## GaN (gallium(III) nitride), Li–H complex (Li(Ga)–Hᵢ), total spin moment of 1 μB in the 0 charge state and 0 μB in the -1 charge state
HISS + one-dimensional multiphonon theory with HSE06 coupling results
remark: from an extrapolated curve; near or past the s-wave limit, so it only shows fast capture; such values missed their lab check badly, and real capture can be far faster
direct non-radiative multiphonon capture cross-section for holes at 300 K, defect initially in charge state -1: 8.3e-13 cm²

## monoclinic hafnium dioxide, Hf self-interstitial (Hfᵢ), total spin moment of 0 μB in the 0 charge state and 1 μB in the -1 charge state
HSE06 + one-dimensional multiphonon theory results
remark: near or past the s-wave limit, so it only shows fast capture; such values missed their lab check badly, and real capture can be far faster
σ_n(T = 300 K) for direct multiphonon capture of an electron at a defect of charge 0: 1.4e-14 cm²
σ_n(T = 150 K) for direct multiphonon capture of an electron at a defect of charge 0: 1.5e-14 cm²
σ_n(T = 450 K) for direct multiphonon capture of an electron at a defect of charge 0: 1.2e-14 cm²
direct multiphonon rate coefficient for electron capture at T = 300 K into the defect with initial charge q = 0: 1.3e-07 cm³/s
E_a of the electron capture cross section around 300 K, defect initially in charge state 0: -0.01 eV

## beta-trisilicon tetranitride (No. 176), Si antisite on the N site (Si(N)), N site in a shell of 3 Si, mean radius 1.74 Å, charge states 0 and -1 with net moments of 1 μB and 0 μB respectively, the 0 state being metastable
DD-r2SCAN + one-dimensional multiphonon theory with HSE06 coupling results
remark: one charge is never the lowest (negative U); from an extrapolated curve; other routes probably dominate; depends on where the coupling is taken; such values missed their lab check badly, and real capture can be far faster
direct non-radiative multiphonon capture cross-section for holes at 300 K, defect initially in charge state -1: 3.1e-23 cm²

## Si (elemental silicon), Ga-vacancy complex (Ga(Si)–V(Si)), total spin moment of 0 μB in the +1 charge state and 1 μB in the 0 charge state
HSE06 + one-dimensional multiphonon theory results
remark: such values missed their lab check badly, and real capture can be far faster
direct non-radiative multiphonon capture cross-section for holes at 300 K, defect initially in charge state 0: 2.3e-14 cm²
direct non-radiative multiphonon capture cross-section for holes at 150 K, defect initially in charge state 0: 1.7e-14 cm²
direct non-radiative multiphonon capture cross-section for holes at 450 K, defect initially in charge state 0: 2.5e-14 cm²
C_p (300 K, direct multiphonon capture, defect charge q = 0 before capture): 3.6e-07 cm³/s
apparent activation energy E_σ for hole capture at charge 0, from the cross-section near 300 K: 0.01 eV